Relaxed structures from a DFT study of these cases:
- a regular Ge-Ge bond with added H near the interface of GeO2 on Ge(001)
- a regular Ge-Ge bond near the interface of GeO2 on Ge(001)

They can include metastable forms and reference structures, such as a clean host or a free molecule. Learned potentials proposed many of the starting structures, and made any amorphous part.

A periodic cell (Ge124H7O63, net moment 1 μB), relaxed in r2SCAN:
194
Lattice="11.3532 0 0 0 11.3532 0 0.4811 -0.3806 28.5721" pbc="T T T"
H 4.382 9.289 0.038
O 5.001 4.871 0.083
O 5.811 0.569 0.559
O 3.173 2.837 0.797
O 8.586 8.235 0.756
H 11.162 5.44 0.976
Ge 9.772 9.49 1.249
Ge 7.22 1.373 1.307
Ge 2.042 7.444 1.256
Ge 1.99 1.66 1.438
Ge 4.29 4.046 1.484
Ge 10.203 4.378 1.514
Ge 3.881 9.179 1.461
Ge 7.462 7.125 1.636
Ge 0.209 8.422 2.617
Ge 8.627 11.196 2.625
Ge 0.2 2.767 2.742
Ge 2.957 5.647 2.728
Ge 3.08 11.19 2.692
Ge 5.927 2.807 2.809
Ge 5.749 8.368 2.84
Ge 8.76 5.614 3.004
Ge 4.513 1.269 4.143
Ge 10.093 1.274 4.071
Ge 1.544 9.89 4.128
Ge 1.572 4.21 4.18
Ge 10.237 7.068 4.237
Ge 7.211 9.867 4.152
Ge 7.281 4.182 4.296
Ge 4.415 6.917 4.259
Ge 3.043 2.735 5.517
Ge 8.729 2.701 5.585
Ge 2.981 8.433 5.565
Ge 8.7 8.468 5.552
Ge 0.141 11.27 5.576
Ge 5.881 11.269 5.641
Ge 0.22 5.603 5.662
Ge 5.836 5.557 5.696
Ge 1.603 1.345 6.964
Ge 7.31 1.32 7.046
Ge 4.418 4.109 7.048
Ge 10.128 4.153 7.014
Ge 7.297 7.036 7
Ge 4.427 9.834 7.002
Ge 10.091 9.857 7.022
Ge 1.627 7.014 7.058
Ge 3.017 -0.079 8.398
Ge 0.21 2.75 8.428
Ge 8.695 5.59 8.404
Ge 0.167 8.426 8.428
Ge 5.87 8.435 8.43
Ge 8.705 -0.092 8.475
Ge 5.867 2.721 8.45
Ge 3.031 5.57 8.462
Ge 7.286 4.175 9.827
Ge 10.096 7.003 9.849
Ge 1.611 9.845 9.815
Ge 4.438 1.308 9.863
Ge 10.158 1.323 9.858
Ge 1.606 4.157 9.892
Ge 4.473 6.993 9.851
Ge 7.268 9.85 9.893
Ge 8.726 2.771 11.22
Ge 3.048 8.446 11.226
Ge 0.223 -0.116 11.262
Ge 5.84 -0.091 11.316
Ge 3.038 2.72 11.305
Ge 5.871 5.561 11.268
Ge 11.519 5.602 11.269
Ge 8.693 8.42 11.298
Ge 7.305 1.387 12.648
Ge 1.617 7.05 12.63
Ge 1.64 1.252 12.721
Ge 4.463 4.156 12.716
Ge 10.116 4.16 12.681
Ge 7.247 6.99 12.698
Ge 4.404 9.838 12.739
Ge 10.166 9.834 12.697
Ge 8.732 -0.045 14.022
Ge 11.55 2.692 14.04
Ge 2.986 5.612 14.034
Ge 5.906 2.743 14.145
Ge 8.68 5.581 14.088
Ge 0.269 8.445 14.141
Ge 5.791 8.378 14.127
Ge 3.006 -0.154 14.264
Ge 7.304 9.853 15.348
Ge 1.636 4.113 15.401
Ge 10.209 6.925 15.432
Ge 10.178 1.296 15.52
Ge 4.557 1.244 15.587
Ge 7.28 4.216 15.584
Ge 4.268 7.023 15.573
Ge 1.563 9.823 15.833
Ge 9.041 8.707 16.546
Ge 3.345 3.006 16.789
Ge 8.971 2.957 16.807
Ge 11.385 5.275 16.798
Ge 6.005 -0.223 16.927
Ge 5.595 5.474 16.871
H 10.121 9.762 16.912
Ge 0.516 0.413 17.127
Ge 2.97 8.342 17.29
O 10.156 4.135 17.371
O 4.48 4.209 17.444
H 6.905 0.632 17.821
H 0.694 5.716 18.072
O 8.305 8.223 18.084
O 6.032 6.51 18.235
O 2.567 2.386 18.265
O 8.457 2.255 18.36
Ge 4.667 9.726 18.421
O 2.162 7.286 18.561
O 11.062 0.428 18.744
O 3.832 11.073 19.23
O 10.652 7.21 19.459
O 0.99 9.5 19.468
O 6.721 4.05 19.559
Ge 9.155 8.139 19.602
O 5.551 8.855 19.701
Ge 8.205 3.132 19.844
Ge 6.266 7.259 19.798
Ge 0.957 7.779 19.75
Ge 2.56 2.988 19.904
Ge 11.084 10.588 20.025
O 1.097 3.932 20.062
O 9.54 9.754 20.144
O 3.824 4.131 20.222
O 9.544 4.187 20.239
O 7.886 7.359 20.507
Ge 5.448 4.479 20.706
Ge 3.839 0.293 20.872
O 2.628 1.569 20.94
O 5.486 6.202 20.975
O 7.943 2 21.146
Ge 11.034 3.845 21.083
O 5.439 0.887 21.242
O 1.287 7.357 21.418
O 10.929 2.247 21.707
O 11.53 10.947 21.652
O 3.468 10.274 21.873
Ge 6.47 2.008 22.093
O 5.827 3.636 22.188
O 11.154 5.019 22.344
O 5.679 8.447 22.554
Ge 11.347 0.932 22.747
Ge 0.471 6.562 22.762
Ge 4.407 9.534 23.139
O 10.428 7.417 23.45
O 1.483 0.959 23.647
O 6.865 1.597 23.719
O 3.443 2.907 23.665
O 7.685 6.416 23.682
Ge 6.112 7.206 23.745
O 10.003 0.779 23.818
O 4.676 6.173 23.961
O 1.713 6.263 23.961
H 3.967 3.608 24.07
O 3.217 8.656 24.067
O 5.026 10.849 24.108
Ge 6.559 0.135 24.606
Ge 2.138 2.251 24.613
Ge 9.235 6.707 24.552
Ge 3.204 6.981 24.555
O 7.96 10.436 24.56
O 0.86 3.437 24.777
O 10.003 5.248 25.147
O 6.051 8.274 25.149
Ge 9.479 -0.199 25.166
O 10.598 9.831 25.415
Ge 11.239 4.292 25.94
O 8.777 7.705 25.936
O 2.787 1.568 26.086
O 6.419 0.695 26.262
O 3.137 6.783 26.294
H 9.262 0.635 26.403
Ge 7.134 8.041 26.486
O 1.753 10.158 26.488
O 10.4 3.008 26.8
Ge 11.551 9.428 26.813
O 0.456 7.706 26.852
Ge 2.67 0.151 27.088
O 0.95 5.073 27.105
O 6.455 6.618 27.227
Ge 1.755 6.628 27.388
O 6.96 9.483 27.465
O 4.221 10.779 27.452
Ge 5.961 10.95 27.529
O 8.121 4.348 27.646
Ge 9.371 3.24 28.209
O 10.765 9.904 28.314
Ge 6.962 5.43 28.416
O 1.79 0.614 28.527
O 8.624 1.665 28.521

A periodic cell (Ge124H7O63, charge +1), relaxed in r2SCAN:
194
Lattice="11.3532 0 0 0 11.3532 0 0.4811 -0.3806 28.5721" pbc="T T T"
O 5.007 4.823 0.101
H 4.361 9.267 0.065
O 5.777 0.563 0.601
O 3.159 2.823 0.817
O 8.569 8.224 0.783
H 11.14 5.421 1.02
Ge 7.205 1.369 1.314
Ge 2.026 7.439 1.288
Ge 9.755 9.469 1.302
Ge 1.965 1.648 1.435
Ge 4.277 4.025 1.506
Ge 10.177 4.352 1.531
Ge 3.864 9.164 1.489
Ge 7.446 7.108 1.659
Ge 8.601 11.186 2.643
Ge 2.94 5.63 2.742
Ge 0.187 8.397 2.654
Ge 3.05 11.177 2.7
Ge 0.177 2.744 2.756
Ge 5.911 2.789 2.83
Ge 5.732 8.35 2.862
Ge 8.738 5.591 3.024
Ge 10.068 1.256 4.087
Ge 1.52 9.877 4.145
Ge 4.486 1.253 4.153
Ge 1.55 4.194 4.191
Ge 7.187 9.857 4.168
Ge 7.257 4.165 4.316
Ge 4.392 6.901 4.276
Ge 10.213 7.042 4.263
Ge 3.02 2.721 5.53
Ge 8.706 2.684 5.598
Ge 2.958 8.418 5.577
Ge 8.675 8.454 5.567
Ge 0.111 11.25 5.589
Ge 5.81 5.539 5.711
Ge 0.199 5.579 5.681
Ge 5.851 11.253 5.654
Ge 1.569 1.329 6.965
Ge 10.101 4.133 7.027
Ge 7.268 7.021 7.008
Ge 4.4 9.818 7.012
Ge 10.066 9.84 7.043
Ge 7.283 1.304 7.056
Ge 4.394 4.095 7.066
Ge 1.604 7 7.072
Ge 2.977 -0.097 8.393
Ge 0.181 2.728 8.435
Ge 8.668 5.577 8.408
Ge 0.143 8.405 8.448
Ge 5.838 8.414 8.437
Ge 8.675 -0.106 8.49
Ge 5.846 2.706 8.463
Ge 3.007 5.559 8.479
Ge 4.392 1.291 9.847
Ge 7.262 4.172 9.836
Ge 1.587 9.832 9.829
Ge 10.125 1.315 9.874
Ge 1.576 4.136 9.891
Ge 4.443 6.987 9.875
Ge 10.072 6.973 9.861
Ge 7.239 9.822 9.891
Ge 8.706 2.783 11.238
Ge 0.195 -0.128 11.268
Ge 5.773 -0.127 11.279
Ge 3.014 2.712 11.3
Ge 5.846 5.553 11.283
Ge 11.491 5.561 11.281
Ge 3.011 8.433 11.259
Ge 8.664 8.39 11.299
Ge 7.208 1.381 12.56
Ge 1.58 7.006 12.643
Ge 1.616 1.253 12.715
Ge 10.104 4.15 12.74
Ge 4.419 4.16 12.72
Ge 7.233 6.967 12.719
Ge 10.133 9.811 12.681
Ge 4.376 9.827 12.768
Ge 8.642 -0.03 13.89
Ge 5.858 2.725 14.104
Ge 11.567 2.678 14.09
Ge 2.959 5.597 14.083
Ge 8.668 5.586 14.146
Ge 5.776 8.357 14.145
Ge 11.58 8.39 14.144
Ge 2.979 -0.123 14.268
Ge 7.291 9.877 15.302
Ge 10.07 1.244 15.398
Ge 1.624 4.116 15.496
Ge 7.274 4.129 15.545
Ge 4.502 1.302 15.597
Ge 10.175 6.926 15.56
Ge 4.288 6.991 15.619
Ge 1.574 9.761 15.761
Ge 9.197 8.958 16.486
Ge 6.002 -0.157 16.847
Ge 8.951 2.877 16.811
Ge 10.906 10.768 16.759
Ge 3.341 3.041 16.914
Ge 11.358 5.251 16.909
Ge 5.661 5.41 16.851
Ge 2.987 8.366 17.296
O 10.107 4.085 17.358
O 4.493 4.254 17.551
H 6.899 0.658 17.78
O 6.503 6.379 18.109
H 0.6 5.661 18.236
O 8.501 8.89 18.29
Ge 4.743 9.744 18.326
O 10.65 0.068 18.407
O 8.441 2.166 18.36
O 2.563 2.396 18.369
H 7.541 9.074 18.442
O 2.167 7.446 18.655
O 10.742 7.513 19.332
O 5.937 8.805 19.35
O 4.008 11.03 19.278
O 6.696 3.91 19.565
Ge 6.402 7.126 19.684
O 1.107 9.777 19.7
Ge 8.211 3.037 19.849
Ge 1.027 8.037 19.85
Ge 9.283 8.306 19.855
Ge 2.566 2.898 20.042
Ge 11.046 10.778 19.972
O 9.572 4.057 20.207
O 1.047 3.678 20.346
O 3.78 4.121 20.323
O 8.005 7.311 20.442
Ge 5.442 4.392 20.708
O 9.738 9.777 20.661
O 5.524 6.15 20.83
Ge 3.97 0.209 20.931
O 11.411 0.756 20.986
O 2.794 1.487 21.042
O 8.014 1.94 21.191
O 5.573 0.762 21.336
Ge 10.946 3.913 21.278
O 1.269 7.669 21.532
O 3.538 10.171 21.875
O 10.966 5.49 21.973
Ge 6.545 1.957 22.15
O 5.864 3.579 22.199
O 10.704 2.81 22.601
O 5.703 8.391 22.58
Ge 11.199 1.14 22.684
Ge 0.457 6.743 22.804
Ge 4.441 9.478 23.197
O 9.992 0.07 23.283
O 3.393 2.811 23.572
O 10.453 7.559 23.6
O 1.265 0.979 23.689
O 7.729 6.431 23.709
O 6.942 1.566 23.781
Ge 6.138 7.178 23.805
O 1.733 6.236 23.884
H 3.932 3.51 23.963
O 4.698 6.137 23.976
O 3.243 8.614 24.124
O 5.024 10.837 24.125
Ge 2.108 2.222 24.594
Ge 9.26 6.731 24.623
Ge 3.208 6.924 24.571
O 7.908 10.377 24.642
Ge 6.544 0.119 24.672
Ge 9.506 -0.262 24.94
O 1.014 3.542 24.9
O 10.088 5.253 25.069
O 6.049 8.254 25.192
O 10.481 9.782 25.534
H 9.488 0.963 25.828
O 2.836 1.496 26.004
Ge 11.25 4.307 25.988
O 8.754 7.635 26.046
O 6.386 0.686 26.316
O 3.099 6.686 26.297
O 1.696 10.192 26.46
Ge 7.11 8.024 26.554
O 10.374 3.009 26.784
O 0.466 7.723 26.864
Ge 11.526 9.44 26.869
Ge 2.656 0.143 27.08
O 0.856 5.106 27.222
O 6.398 6.611 27.282
Ge 1.735 6.63 27.431
O 6.929 9.47 27.518
O 4.188 10.744 27.479
O 8.127 4.365 27.644
Ge 5.926 10.932 27.578
Ge 9.351 3.226 28.209
Ge 6.948 5.409 28.44
O 10.805 9.902 28.4
O 1.772 0.657 28.498
O 8.586 1.657 28.507

A periodic cell (Ge124H7O63, charge +1), relaxed in r2SCAN:
194
Lattice="11.3532 0 0 0 11.3532 0 0.4811 -0.3806 28.5721" pbc="T T T"
O 5.023 4.818 0.104
H 4.367 9.275 0.066
O 5.797 0.574 0.584
O 3.168 2.829 0.822
O 8.579 8.23 0.786
H 11.153 5.432 1.036
Ge 7.219 1.376 1.311
Ge 2.038 7.442 1.29
Ge 9.764 9.474 1.305
Ge 1.973 1.655 1.438
Ge 4.289 4.029 1.511
Ge 10.188 4.359 1.532
Ge 3.872 9.171 1.49
Ge 7.455 7.113 1.659
Ge 8.609 11.192 2.644
Ge 2.951 5.635 2.744
Ge 0.196 8.4 2.655
Ge 3.056 11.182 2.703
Ge 0.185 2.75 2.757
Ge 5.92 2.79 2.832
Ge 5.74 8.355 2.862
Ge 8.745 5.595 3.026
Ge 10.075 1.263 4.088
Ge 1.526 9.882 4.148
Ge 4.493 1.257 4.157
Ge 1.558 4.2 4.192
Ge 7.193 9.863 4.17
Ge 7.263 4.17 4.319
Ge 4.399 6.908 4.278
Ge 10.22 7.047 4.265
Ge 3.026 2.728 5.532
Ge 8.713 2.689 5.601
Ge 2.963 8.424 5.579
Ge 8.681 8.46 5.569
Ge 0.116 11.257 5.591
Ge 5.815 5.546 5.714
Ge 0.206 5.585 5.684
Ge 5.858 11.257 5.658
Ge 1.572 1.338 6.968
Ge 10.106 4.14 7.03
Ge 7.272 7.029 7.011
Ge 4.403 9.823 7.015
Ge 10.07 9.848 7.046
Ge 7.289 1.31 7.059
Ge 4.398 4.103 7.069
Ge 1.609 7.007 7.075
Ge 2.979 -0.09 8.393
Ge 0.185 2.738 8.441
Ge 8.671 5.583 8.408
Ge 0.146 8.413 8.45
Ge 5.84 8.419 8.442
Ge 8.68 -0.099 8.496
Ge 5.852 2.714 8.463
Ge 3.012 5.567 8.484
Ge 4.394 1.3 9.843
Ge 7.266 4.181 9.839
Ge 1.59 9.839 9.83
Ge 10.129 1.325 9.881
Ge 1.579 4.149 9.898
Ge 4.45 6.991 9.885
Ge 10.072 6.981 9.86
Ge 7.238 9.829 9.896
Ge 8.706 2.794 11.245
Ge 0.199 -0.12 11.273
Ge 5.771 -0.115 11.28
Ge 3.023 2.724 11.297
Ge 5.852 5.554 11.297
Ge 11.49 5.577 11.287
Ge 3.014 8.443 11.261
Ge 8.659 8.389 11.3
Ge 7.199 1.398 12.564
Ge 1.581 7.024 12.649
Ge 1.631 1.263 12.709
Ge 4.424 4.158 12.734
Ge 10.102 4.166 12.746
Ge 7.235 6.969 12.738
Ge 10.126 9.815 12.672
Ge 4.38 9.835 12.77
Ge 8.615 -0.042 13.872
Ge 5.852 2.718 14.138
Ge 11.587 2.7 14.074
Ge 2.959 5.604 14.079
Ge 11.566 8.408 14.145
Ge 8.681 5.599 14.177
Ge 5.774 8.37 14.153
Ge 2.997 -0.099 14.27
Ge 10.059 1.262 15.335
Ge 7.304 9.869 15.315
Ge 1.634 4.124 15.499
Ge 7.24 4.164 15.574
Ge 4.257 7.017 15.614
Ge 10.182 6.962 15.584
Ge 4.523 1.274 15.653
Ge 1.579 9.792 15.742
Ge 9.123 8.918 16.593
Ge 10.846 10.739 16.662
Ge 8.962 2.894 16.764
Ge 6.026 -0.213 16.904
Ge 3.335 3.033 16.922
Ge 11.372 5.274 16.905
Ge 5.621 5.454 16.877
O 10.118 4.09 17.317
Ge 2.959 8.406 17.289
O 4.48 4.257 17.549
H 6.903 0.636 17.823
O 6.429 6.412 18.147
O 8.409 8.908 18.232
H 0.595 5.639 18.255
O 8.711 2.053 18.372
O 2.514 2.422 18.372
Ge 4.722 9.708 18.384
O 10.546 0.167 18.453
H 9.832 0.889 18.459
O 2.093 7.499 18.628
O 3.938 11.041 19.246
O 10.667 7.516 19.342
O 6.789 3.78 19.48
O 5.512 8.705 19.631
O 0.959 9.826 19.572
Ge 6.348 7.174 19.725
Ge 9.169 8.368 19.707
Ge 8.307 2.959 19.845
Ge 0.931 8.071 19.808
Ge 2.613 2.89 20.054
Ge 10.957 10.787 20.078
O 9.639 4.006 20.205
O 3.89 4.046 20.285
O 1.131 3.713 20.433
O 7.947 7.396 20.446
O 9.633 9.802 20.639
Ge 5.557 4.318 20.653
Ge 3.974 0.185 20.909
O 5.636 6.047 20.864
O 11.385 0.794 21.016
O 2.815 1.477 21.056
O 8.093 1.81 21.137
O 5.606 0.696 21.274
Ge 10.998 3.945 21.306
O 1.2 7.791 21.509
O 10.968 5.54 21.942
O 3.523 10.168 21.873
Ge 6.614 1.853 22.097
O 5.989 3.491 22.132
O 10.72 2.856 22.637
O 5.699 8.354 22.572
Ge 11.209 1.187 22.733
Ge 0.443 6.807 22.774
Ge 4.444 9.453 23.17
O 10.013 0.097 23.311
O 3.433 2.838 23.583
O 10.444 7.582 23.61
O 1.294 1.013 23.698
O 7.01 1.482 23.731
O 7.73 6.404 23.724
O 1.733 6.263 23.821
Ge 6.138 7.15 23.801
H 3.962 3.549 23.967
O 4.694 6.115 23.982
O 3.251 8.609 24.122
O 5.046 10.813 24.089
Ge 2.149 2.251 24.605
Ge 9.262 6.729 24.622
Ge 3.202 6.915 24.552
O 7.937 10.325 24.645
Ge 6.569 0.065 24.65
O 1.056 3.57 24.917
Ge 9.514 -0.278 24.959
O 10.106 5.256 25.058
O 6.055 8.239 25.183
O 10.517 9.782 25.534
H 9.463 0.936 25.86
O 2.867 1.504 26.008
Ge 11.262 4.316 25.988
O 8.761 7.628 26.051
O 6.405 0.664 26.283
O 3.084 6.66 26.275
Ge 7.114 8.017 26.546
O 1.718 10.196 26.468
O 10.385 3.011 26.774
O 0.479 7.73 26.879
Ge 11.549 9.446 26.88
Ge 2.676 0.152 27.083
O 0.844 5.113 27.242
O 6.4 6.61 27.285
Ge 1.743 6.628 27.435
O 6.935 9.463 27.512
O 4.206 10.753 27.479
O 8.142 4.372 27.641
Ge 5.944 10.933 27.566
Ge 9.368 3.234 28.204
Ge 6.96 5.411 28.44
O 10.816 9.913 28.404
O 1.785 0.667 28.496
O 8.604 1.665 28.508

A periodic cell (Ge124H7O63, charge +1), relaxed in HSE06:
194
Lattice="11.3532 0 0 0 11.3532 0 0.4811 -0.3806 28.5721" pbc="T T T"
O 5.007 4.84 0.14
H 4.33 9.298 0.078
O 5.803 0.556 0.576
O 8.573 8.241 0.816
O 3.154 2.832 0.858
H 11.156 5.437 1.05
Ge 7.203 1.362 1.324
Ge 2.025 7.434 1.303
Ge 9.759 9.478 1.325
Ge 1.962 1.657 1.456
Ge 4.274 4.031 1.53
Ge 10.183 4.366 1.541
Ge 3.853 9.172 1.509
Ge 7.447 7.117 1.664
Ge 0.184 8.395 2.667
Ge 3.037 11.181 2.721
Ge 8.597 11.191 2.661
Ge 0.17 2.75 2.767
Ge 5.904 2.781 2.84
Ge 2.936 5.635 2.76
Ge 5.728 8.353 2.87
Ge 8.731 5.595 3.032
Ge 10.062 1.262 4.097
Ge 4.477 1.254 4.168
Ge 1.542 4.198 4.202
Ge 1.51 9.877 4.158
Ge 7.178 9.86 4.179
Ge 7.25 4.164 4.322
Ge 4.386 6.908 4.287
Ge 10.206 7.044 4.274
Ge 3.011 2.726 5.538
Ge 8.7 2.687 5.605
Ge 2.95 8.422 5.584
Ge 8.667 8.457 5.573
Ge 0.1 11.254 5.598
Ge 5.802 5.541 5.716
Ge 0.191 5.583 5.691
Ge 5.843 11.254 5.666
Ge 1.558 1.335 6.969
Ge 10.091 4.137 7.034
Ge 7.259 7.025 7.011
Ge 4.389 9.82 7.02
Ge 10.054 9.845 7.049
Ge 7.277 1.309 7.062
Ge 4.384 4.1 7.071
Ge 1.596 7.006 7.078
Ge 2.964 -0.091 8.393
Ge 0.171 2.734 8.441
Ge 8.657 5.582 8.408
Ge 5.828 8.415 8.441
Ge 11.484 8.41 8.449
Ge 8.665 -0.102 8.498
Ge 5.838 2.712 8.463
Ge 2.998 5.564 8.484
Ge 4.38 1.298 9.841
Ge 7.251 4.179 9.837
Ge 1.574 9.837 9.827
Ge 10.115 1.323 9.879
Ge 1.565 4.146 9.896
Ge 4.436 6.988 9.881
Ge 10.057 6.979 9.859
Ge 7.224 9.825 9.895
Ge 8.692 2.792 11.238
Ge 5.756 -0.12 11.275
Ge 11.537 -0.124 11.268
Ge 3.009 2.721 11.294
Ge 5.836 5.551 11.292
Ge 11.477 5.575 11.281
Ge 3.001 8.44 11.253
Ge 8.645 8.387 11.298
Ge 7.185 1.395 12.553
Ge 1.569 7.021 12.639
Ge 1.617 1.258 12.701
Ge 4.41 4.156 12.729
Ge 10.088 4.163 12.737
Ge 7.219 6.966 12.73
Ge 10.112 9.813 12.669
Ge 4.364 9.832 12.761
Ge 8.599 -0.042 13.865
Ge 5.838 2.711 14.124
Ge 11.574 2.698 14.062
Ge 2.944 5.604 14.072
Ge 5.759 8.367 14.142
Ge 11.556 8.406 14.131
Ge 8.665 5.594 14.163
Ge 2.981 -0.104 14.259
Ge 10.042 1.269 15.323
Ge 7.285 9.869 15.304
Ge 1.617 4.12 15.488
Ge 4.506 1.27 15.634
Ge 7.226 4.156 15.556
Ge 4.245 7.018 15.604
Ge 10.17 6.96 15.559
Ge 1.567 9.785 15.728
Ge 9.114 8.917 16.565
Ge 10.834 10.74 16.638
Ge 8.946 2.896 16.759
Ge 6.006 -0.212 16.894
Ge 3.32 3.025 16.901
Ge 11.351 5.275 16.885
Ge 5.608 5.446 16.855
O 10.086 4.108 17.29
Ge 2.946 8.403 17.276
O 4.469 4.245 17.505
H 6.89 0.643 17.803
O 6.418 6.387 18.129
H 0.583 5.649 18.228
O 8.419 8.893 18.204
O 10.541 0.154 18.439
H 9.836 0.872 18.445
O 8.701 2.058 18.361
O 2.522 2.41 18.357
Ge 4.706 9.708 18.376
O 2.077 7.493 18.602
O 10.655 7.503 19.334
O 3.938 11.022 19.265
O 6.791 3.781 19.485
O 0.939 9.798 19.545
O 5.509 8.683 19.584
Ge 6.343 7.16 19.695
Ge 9.162 8.358 19.682
Ge 8.302 2.957 19.835
Ge 0.918 8.051 19.786
Ge 2.617 2.884 20.032
Ge 10.956 10.77 20.059
O 9.642 3.984 20.203
O 3.895 4.036 20.25
O 1.128 3.686 20.408
O 7.936 7.391 20.41
Ge 5.55 4.317 20.64
O 9.627 9.792 20.602
O 5.628 6.042 20.834
Ge 3.98 0.182 20.918
O 11.42 0.742 21.017
O 2.843 1.49 21.045
O 8.076 1.815 21.125
O 5.603 0.695 21.288
Ge 11.005 3.923 21.29
O 1.175 7.772 21.484
O 10.994 5.505 21.945
O 3.533 10.18 21.898
Ge 6.609 1.859 22.092
O 5.976 3.488 22.112
O 10.733 2.818 22.601
O 5.682 8.343 22.579
Ge 11.248 1.164 22.722
Ge 0.437 6.795 22.761
Ge 4.45 9.454 23.186
O 10.078 0.064 23.322
O 3.433 2.894 23.632
O 10.431 7.545 23.6
O 1.332 1.04 23.683
O 6.997 1.498 23.726
O 7.714 6.392 23.715
O 1.735 6.284 23.804
Ge 6.126 7.136 23.793
H 3.959 3.597 24.027
O 4.681 6.114 23.986
O 3.267 8.607 24.14
O 5.073 10.802 24.096
Ge 2.148 2.273 24.622
Ge 9.243 6.709 24.611
Ge 3.195 6.916 24.554
O 7.949 10.36 24.632
Ge 6.58 0.085 24.651
O 1.02 3.556 24.935
Ge 9.533 -0.279 24.956
O 10.079 5.247 25.078
O 6.055 8.217 25.171
O 10.486 9.776 25.588
H 9.494 0.956 25.831
O 2.847 1.527 26.028
Ge 11.237 4.312 26.002
O 8.735 7.61 26.029
O 6.409 0.657 26.287
O 3.06 6.645 26.27
Ge 7.1 8.004 26.538
O 1.688 10.244 26.467
O 10.363 3.019 26.797
O 0.504 7.757 26.924
Ge 11.549 9.462 26.909
Ge 2.671 0.17 27.091
O 0.816 5.127 27.239
O 6.4 6.604 27.289
Ge 1.739 6.62 27.445
O 6.901 9.45 27.489
O 4.2 10.768 27.466
Ge 5.936 10.928 27.561
O 8.114 4.35 27.682
Ge 9.354 3.229 28.226
Ge 6.944 5.413 28.45
O 10.835 9.913 28.44
O 1.795 0.669 28.512
O 8.613 1.662 28.552
